Computed values

SiC (space group P63mc), 4H polytype, in shear on (11-22) along [11-2-3], other stresses relaxed / RPBE (remark: not checked against measurements) / engineering shear strain γ at the ideal shear strength: 31.5 %